{"compound": "Al/Ir-terminated IrAl(110) with adsorbed Al(C2H5)Cl", "method": "rev-vdW-DF2", "aluminum–chlorine bond length in the adsorbate [Å]": 2.29}
{"compound": "Al(C2H5)Cl adsorbed on the Al-terminated Al3Ti(110) surface", "method": "rev-vdW-DF2", "aluminum–chlorine bond length in the adsorbate [Å]": 2.41}
{"compound": "Al(CH3)ClI adsorbed on the Al-terminated Al3Ta(110) surface", "method": "rev-vdW-DF2", "aluminum–chlorine bond length in the adsorbate [Å]": 2.40, "aluminum–iodine bond length in the adsorbate [Å]": 2.82}
{"compound": "AlH(CH3)2Cl adsorbed on Al-terminated RuAl(100)", "method": "rev-vdW-DF2", "aluminum–chlorine bond length in the adsorbate [Å]": 2.67, "aluminum–hydrogen bond length in the adsorbate [Å]": 1.80}
{"compound": "AlCpCl adsorbed on Al/Sc-terminated Al3Sc(111)", "method": "rev-vdW-DF2", "remark": "some starts fell apart, so it may be short-lived", "aluminum–chlorine bond length in the adsorbate [Å]": 2.28}
{"compound": "adsorbed Al(CH3)3Cl on Ru(0001)", "method": "rev-vdW-DF2", "remark": "a bond is so stretched that an adsorbate may be little more than its pieces; some starts fell apart, so it may be short-lived", "aluminum–chlorine bond length in the adsorbate [Å]": 2.30}